Simulation summary

HfRh6Si4 in P-6m2, substitutional Ru impurity at the Rh site (RuRh) (5-fold site), 1 out of 18 | r²SCAN | density of states within about 0.4 eV of the Fermi level 0.385 states/eV per atom